DFT results

HSE06, as a correction to r²SCAN+U run on monoclinic MgWO₄, (010) surface, atoms: as cut, against: InP finished: HSE06 depth of the valence band maximum below the vacuum level = 7.13 eV, depth of the HSE06 conduction band minimum below the vacuum level = 2.27 eV
HSE06, as a correction to r²SCAN run on HfSi2O6 in C2/c, (11-1) surface finished: HSE06 depth of the valence band maximum below the vacuum level = 9.55 eV, depth of the HSE06 conduction band minimum below the vacuum level = 2.11 eV
HSE06, as a correction to r²SCAN+U+rVV10 run on LiMnO(AsO4) in P-1, (110) surface (remark: about 0.6 eV more on a face of like energy) finished: HSE06 depth of the valence band maximum below the vacuum level = 8.48 eV, EA (HSE06, most stable surface) = 5.67 eV
HSE06, as a correction to r²SCAN+U run on trigonal NiAsO₃ in P3̄1m, (0001) surface, against: GaAs finished: HSE06 depth of the valence band maximum below the vacuum level = 6.34 eV, depth of the HSE06 conduction band minimum below the vacuum level = 2.97 eV
HSE06, as a correction to r²SCAN+rVV10 run on InSiSe3 in P-31m, (0001) surface finished: HSE06 depth of the valence band maximum below the vacuum level = 6.33 eV, depth of the HSE06 conduction band minimum below the vacuum level = 4.69 eV
HSE06, as a correction to r²SCAN+rVV10 run on orthorhombic AgCd₂GaS₄ in Pmn2₁, (010) surface finished: HSE06 depth of the valence band maximum below the vacuum level = 6.66 eV, depth of the HSE06 conduction band minimum below the vacuum level = 4.35 eV
HSE06, as a correction to r²SCAN+rVV10 run on Zn2Si2As3P in C2, (11-1) surface (remark: about 0.3 eV less on a face of like energy) finished: HSE06 depth of the valence band maximum below the vacuum level = 5.50 eV, depth of the HSE06 conduction band minimum below the vacuum level = 3.73 eV
HSE06, as a correction to r²SCAN+rVV10 run on monoclinic Gd₂HgO₄ in C2/m, (010) surface finished: HSE06 depth of the valence band maximum below the vacuum level = 5.62 eV, depth of the HSE06 conduction band minimum below the vacuum level = 1.92 eV